CaO<sub>6</sub>Sr<sub>2</sub>V<sub>2</sub> (Imm2, orthorhombic) was studied in PBE+U, where its magnetic moment equals 0.36 Bohr magnetons per atom.